Computed values

r2SCAN+rVV10 run on free-standing (011)-oriented film of polar orthorhombic HfO2 (Pmn21, 5 cation layers thick), indexed on a 3.4 × 5.1 × 3.8 Å cell, with 2 H2O taken up on each face per 43 Å² cell, faces named by its polarization as cut (remark: this method missed its lab check; the film left that phase as it relaxed, and what it became depends on the search; rough, as the bare film leaves this phase) finished: adsorption energy per H2O relative to the bare film (negative if favorable) = -1.577 eV
r2SCAN on r2SCAN+rVV10 geometries run on unsupported (001) nanosheet comprising 6 cationic layers of orthorhombic Pca21-Hf0.5Zr0.5O2, polar axis along c, alternating Hf and Zr planes, 1 H2O adsorbed on each surface and 1 H⁺ transferred from the positive to the negative surface per 26 Å² cell (remark: not checked against measurements; rough, as the bare film leaves this phase) finished: E_ads(H2O) per cell vs. the bare slab (negative = favourable) = -2.896 eV
r2SCAN+rVV10 run on unsupported (011) nanosheet comprising 8 cationic layers of orthorhombic Pca21-ZrO2, P along c, 1 F⁻ added to the P+ surface and 1 H⁺ to the P− surface per 38 Å² (remark: not checked against measurements; rough, as the bare film leaves this phase) finished: ΔE per surface charge pair added by HF uptake, vs. the bare slab (negative if favorable) = -1.668 eV
LDA on r2SCAN+rVV10 geometries run on a free-standing (0001) film of 3 cation layers cut from wurtzite (P63mc) GaN, 2×2 cell, with 3 × (F⁻ added on the positive face and H⁺ added on the negative face) per 35 Å² cell (remark: not checked against measurements; rough, as the bare film leaves this phase) finished: ΔE per surface charge pair added by HF uptake, vs. the bare slab (negative if favorable) = -2.558 eV
r2SCAN+rVV10 run on unsupported 6-cation-layer slab model of the rutile (P42/mnm) TiO2 (100) surface, (2×2) cell, 3 NH3(ads)/54 Å² on each side finished: adsorption energy per NH3 relative to the bare film (negative if favorable) = -1.170 eV
one-shot HSE06 on r2SCAN+rVV10 orbitals and geometries run on a free-standing (0001) film of 3 cation layers cut from wurtzite (P63mc) ZnO, 2×2 cell, with 2 × (OH⁻ added on the positive face and H⁺ added on the negative face) per 36 Å² cell (remark: not checked against measurements; rough, as the bare film leaves this phase) finished: ΔE per surface charge pair added by H2O uptake, vs. the bare slab (negative if favorable) = -1.058 eV